Simulation summary

According to r2SCAN+rVV10, alpha-SnSe (Pnma, No. 62) (+1.6% uniaxial strain along [100]) has a lowest zone-center optical phonon frequency (negative if imaginary) of 30.14 1/cm.
At the PET-MAD-S 1.6 (machine-learned potential) level, In4NSb3 (Amm2, No. 38) shows a lowest zone-center optical phonon frequency (negative if imaginary) of 26.93 1/cm.